{"formula": "Langmuir–Hinshelwood step Al(CH3)3Cl* + MoOCl3* → Al(CH3)2Cl* + MoO(CH3)Cl3* on Mo(321)", "xc": "rev-vdW-DF2", "remark": "this method missed its lab check; only an estimate, as no saddle converged; further bonds break past the saddle", "activation barrier from the separately adsorbed reactants [eV]": 0.85}
{"formula": "the reaction CCHCHCHCCH2CH2CO* + O* → CCHCHCHCCHCH2CO* + OH* on Rh(111)", "xc": "RPBE//rev-vdW-DF2", "activation barrier from the separately adsorbed reactants [eV]": 1.32}